Simulation summary

crystal; space group; system; functional; remark; result
GaN; P63mc; ordered alloy with Si on 1 of 8 N sites, wurtzite structure, neutral Ga8N7Si cell of symmetry P3m1, in tension along [0001], other stresses relaxed; r2SCAN; -; "strain energy (at 10% tensile strain) 99.5 meV/atom; strain energy (at 10.3% tensile strain) 104.7 meV/atom; strain energy (at 12.5% tensile strain) 108.8 meV/atom"
lanthanum oxide; P-3m1, No. 164; A-type structure, in shear on (11-20) along [0001], other stresses relaxed; r2SCAN; the indices depend on the axes' setting, which may be turned 180° about c from the usual one; "strain energy (at 21% shear strain) 73.4 meV/atom; strain energy (at 24.5% shear strain) 92.1 meV/atom; strain energy (at 28% shear strain) 111.1 meV/atom; strain energy (at 31.5% shear strain) 130.5 meV/atom; strain energy (at 35% shear strain) 150.2 meV/atom; strain energy (at 36.8% shear strain) 159.9 meV/atom"
tungsten carbide; P-6m2, No. 187; WC structure, sheared on the (0001) plane in the [1-100] direction, all other stresses zero; r2SCAN; -; "strain energy (at 15.6% shear strain) 220.0 meV/atom; strain energy (at 17.5% shear strain) 263.8 meV/atom; strain energy (at 21% shear strain) 337.2 meV/atom"
aluminum nitride; P63mc, No. 186; periodically ordered alloy containing 1 Y_Al per 6 Al lattice sites, wurtzite phase, neutral Al5YN6 cell with P31m symmetry, sheared on the (10-10) plane in the [-12-10] direction, all other stresses relaxed to zero; r2SCAN; -; "strain energy (at 21% shear strain) 130.3 meV/atom; strain energy (at 24.5% shear strain) 168.9 meV/atom; strain energy (at 28% shear strain) 208.6 meV/atom; strain energy (at 31.5% shear strain) 247.8 meV/atom"
tungsten; Im-3m, No. 229; shear plane (001), shear direction [100], remaining stresses zero; r2SCAN; -; "strain energy (at 1.4% shear strain) 1.5 meV/atom; strain energy (at 3.5% shear strain) 9.4 meV/atom; strain energy (at 7% shear strain) 37.6 meV/atom; strain energy (at 10.5% shear strain) 84.8 meV/atom; strain energy (at 14% shear strain) 150.6 meV/atom; strain energy (at 17.5% shear strain) 233.7 meV/atom"
gallium arsenide; F-43m, No. 216; isotropic in-plane tensile strain, (110) orientation, out-of-plane lattice spacing optimized; r2SCAN; -; "strain energy (at 0.8% biaxial strain) 1.4 meV/atom; strain energy (at 2% biaxial strain) 8.9 meV/atom; strain energy (at 4% biaxial strain) 34.3 meV/atom; strain energy (at 6% biaxial strain) 74.0 meV/atom; strain energy (at 8% biaxial strain) 126.1 meV/atom; strain energy (at 10% biaxial strain) 188.0 meV/atom"
carbon; Fd-3m, No. 227; uniaxial strain εzz, z ⊥ (110), εxx = εyy = εxy = 0; r2SCAN; -; strain energy (at 18% tensile strain) 453.9 meV/atom
cobalt disilicide; Fm-3m, No. 225; C1 fluorite lattice, compression ∥ [110], all other σij = 0; r2SCAN; -; "strain energy (at 0.8% compressive strain) 0.5 meV/atom; strain energy (at 2% compressive strain) 3.2 meV/atom; strain energy (at 4% compressive strain) 11.9 meV/atom"
alumina; R-3c, No. 167; corundum prototype, [10-1-1] tensile test, uniaxial stress state; r2SCAN; -; "strain energy (at 1% tensile strain) 1.0 meV/atom; strain energy (at 2.5% tensile strain) 5.9 meV/atom; strain energy (at 5% tensile strain) 21.8 meV/atom; strain energy (at 7.5% tensile strain) 44.4 meV/atom; strain energy (at 8.8% tensile strain) 57.1 meV/atom; strain energy (at 10% tensile strain) 70.1 meV/atom"
Si; Fd-3m; ordered alloy with Al on 1 of 16 Si sites, neutral Si15Al cell of symmetry F-43m, in shear on (111) along [11-2], other stresses relaxed; r2SCAN; -; strain energy (at 42% shear strain) 335.0 meV/atom
titanium nitride; Fm-3m, No. 225; uniaxial strain εzz, z ⊥ (111), εxx = εyy = εxy = 0; r2SCAN; past the first instability in r2SCAN; "strain energy (at 33% tensile strain) 1173.2 meV/atom; strain energy (at 36% tensile strain) 1348.2 meV/atom; strain energy (at 39% tensile strain) 1527.9 meV/atom; strain energy (at 42% tensile strain) 1710.7 meV/atom; strain energy (at 45% tensile strain) 1895.1 meV/atom; strain energy (at 48% tensile strain) 2079.5 meV/atom"
lithium tantalate; R3c, No. 161; LiNbO3-type crystal, 1D strain normal to (11-20), transverse cell dimensions held constant; r2SCAN; -; "strain energy (at 1.2% tensile strain) 0.9 meV/atom; strain energy (at 3% tensile strain) 6.3 meV/atom; strain energy (at 6% tensile strain) 24.3 meV/atom; strain energy (at 7.5% tensile strain) 36.4 meV/atom; strain energy (at 8.1% tensile strain) 41.8 meV/atom; strain energy (at 9% tensile strain) 49.2 meV/atom"